Within r²SCAN, Co3Ge2S2 [No. 166] (under +6.75% shear between [0001] and [1-100]) is found to have a net magnetization of 0.1 μ_B/atom.
Hf2VS5Te [No. 156] was studied in rVV10, where its net magnetization equals 0.1 μ_B/atom.
Within PBEsol+U, K2BaMnV2O8 [No. 164] (-1% (11-20) biaxial strain) is found to have a net magnetization of 0.4 μ_B/atom.
Fe4CoPdNi2 [No. 139] was studied in TASK, where its net magnetization equals 1.9 μ_B/atom.
Within PBEsol, Mo4GaTe4Se4 [No. 216] ((001) biaxial strain, ε∥ = +1.5%, ε⊥ = 0) (remark: doubtful: the smearing may have much effect on the result) is found to have a net magnetization of 0.1 μ_B/atom.
Within HSE06, BaLaNiSbO6 [No. 8] (at a pressure of 2 GPa) is found to have a net magnetization of 0.2 μ_B/atom.
Rb2NiF5 [No. 123] (magnetic moments reversed on every other (001) plane) was studied in HSE06, where its net magnetization equals 0.0 μ_B/atom.
Within LDA (VWN), PuIn3 [No. 221] (remark: not the ground state; doubtful) is found to have a net magnetization of 1.4 μ_B/atom.
Within PBEsol, Mn3Co2PtIr2 [No. 42] (remark: not the ground state) is found to have a net magnetization of 0.0 μ_B/atom.
Within r²SCAN-L, TiFe3Cd2 [P4/mmm] (remark: doubtful) is found to have a net magnetization of 0.9 μ_B/atom.
Within r²SCAN+rVV10, YFeIn [No. 12] is found to have a net magnetization of 0.7 μ_B/atom.
Within MS-B86bl, HfFe5B2 [No. 71] is found to have a net magnetization of 1.2 μ_B/atom.
Within PBEsol, Fe4RhPd2Ni [P4/mmm] is found to have a net magnetization of 1.6 μ_B/atom.
Within HSE06, Np2Rh2In [No. 127] is found to have a net magnetization of 1.4 μ_B/atom.
CrAg5 [No. 65] (parallel (FM) spin order) was studied in PBEsol, where its net magnetization equals 0.7 μ_B/atom.
YFe2Al2 [No. 139] (FM ordering) was studied in r²SCAN, where its net magnetization equals 0.8 μ_B/atom.
Within AM05, LaCoNb2O7Br [No. 123] (-1.5% (001) biaxial strain) is found to have a net magnetization of 0.3 μ_B/atom.
MnFe2Co4Pd2 [P3m1] was studied in MS0, where its net magnetization equals 1.9 μ_B/atom.
cesium manganese tribromide [No. 194] ((0001) biaxial strain, ε∥ = +2%, ε⊥ = 0) was studied in HISS (remark: not the ground state), where its net magnetization equals 1.0 μ_B/atom.
Within optPBE-vdW, CrPSiO [No. 26] (+−+− spin arrangement) is found to have a net magnetization of 0.0 μ_B/atom.
hexagonal Laves phase Mn2Co3Ge [P63/mmc] (-1% biaxial strain in the (11-20) plane) was studied in HSE06, where its net magnetization equals 2.2 μ_B/atom.
Co3Ni [No. 221] (at a pressure of 8 GPa) was studied in PBEsol, where its net magnetization equals 1.4 μ_B/atom.
Within PBEsol+SOC, LaMnP2 [R-3m] is found to have a net magnetization of 0.6 μ_B/atom.
SmFe2C2 [I4/mmm] (-1.5% biaxial strain in the (100) plane) was studied in v2-sregTM, where its net magnetization equals 1.0 μ_B/atom.